DFT results

With HSE06, we obtain for the Y 3d5/2 level in AlB2-type YB2 a core-electron binding energy (CEBE) measured from the Fermi level of 153.46 eV.
With r2SCAN, we obtain for the Co 2p level in tetragonal CaCo2P2 (#139) (reference: CoTe2, in space group 164) a core-electron binding energy (CEBE) measured from the Fermi level of 778.39 eV, a binding energy shift ΔEB of 0.33 eV, a core-level binding energy shift due to initial-state effects of 0.44 eV and a relaxation contribution to the binding energy shift of -0.11 eV.
Calculations on the Ti 2p core level of rock-salt TiC (Fm-3m) (reference: titanium, in space group 194) with r2SCAN yield a core-electron binding energy (CEBE) measured from the Fermi level of 454.22 eV, a binding energy shift ΔEB of 0.42 eV, a core-level binding energy shift due to initial-state effects of -0.22 eV and a relaxation contribution to the binding energy shift of 0.64 eV.
Calculations on the Si 2p level in α-ThSi2-type LaSi2 (reference: silicon, in space group 227) with r2SCAN yield a core-electron binding energy (CEBE) measured from the Fermi level of 98.95 eV, a binding energy shift ΔEB of 0.16 eV, a core-level binding energy shift due to initial-state effects of 0.67 eV and a relaxation contribution to the binding energy shift of -0.50 eV.
With HSE06, we obtain for the Ge 3d5/2 level in tetragonal BaAlGeF (#129) a core-electron binding energy (CEBE) measured from the Fermi level of 27.88 eV.
With r2SCAN, we obtain for the B 1s level in orthorhombic MnB4 (#58) (reference: ZrB2, in space group 191) a core-electron binding energy (CEBE) measured from the Fermi level of 188.27 eV, a binding energy shift ΔEB of 0.37 eV, a core-level binding energy shift due to initial-state effects of 0.31 eV and a relaxation contribution to the binding energy shift of 0.06 eV.
With r2SCAN, we obtain for the Ir 4f core level of Ca2Ir2O7 (Fd-3m) (reference: iridium, in space group 225) a core-electron binding energy (CEBE) measured from the Fermi level of 61.60 eV, a binding energy shift ΔEB of 0.80 eV, a core-level binding energy shift due to initial-state effects of 1.02 eV and a relaxation contribution to the binding energy shift of -0.21 eV.
With HSE06, we obtain for the N 1s level in cubic Ga8As7N (#216) (remark: The crystal has few states at the Fermi level, so the lifted electron may raise that level in the supercell, and the energy with it. In r2SCAN such crystals' lines lay up to 0.8 eV above those with the electron taken out) a core-electron binding energy (CEBE) measured from the Fermi level of 396.68 eV.
With r2SCAN, we obtain for the Al 2p level in hexagonal Ti3Al (#194) (reference: aluminium, in space group 225) a core-electron binding energy (CEBE) measured from the Fermi level of 71.27 eV, a binding energy shift ΔEB of -1.43 eV, a core-level binding energy shift due to initial-state effects of -1.66 eV and a relaxation contribution to the binding energy shift of 0.23 eV.
With r2SCAN, we obtain for the Ga 2p core level of D022 HfGa3 (I4/mmm) (reference: gallium, in space group 64) a core-electron binding energy (CEBE) measured from the Fermi level of 1116.23 eV, a binding energy shift ΔEB of -0.17 eV, a core-level binding energy shift due to initial-state effects of -0.28 eV and a relaxation contribution to the binding energy shift of 0.11 eV.
With r2SCAN, we obtain for the Mg 2p level in orthorhombic CaMgRhIn3 (#51) (reference: magnesium, in space group 194) a core-electron binding energy (CEBE) measured from the Fermi level of 49.13 eV, a binding energy shift ΔEB of -0.37 eV, a core-level binding energy shift due to initial-state effects of -0.62 eV and a relaxation contribution to the binding energy shift of 0.25 eV.
Calculations on the Pt 4f level in L10 PtHg (reference: platinum, in space group 225) with r2SCAN yield a core-electron binding energy (CEBE) measured from the Fermi level of 70.99 eV, a binding energy shift ΔEB of -0.08 eV, a core-level binding energy shift due to initial-state effects of -0.65 eV and a relaxation contribution to the binding energy shift of 0.57 eV.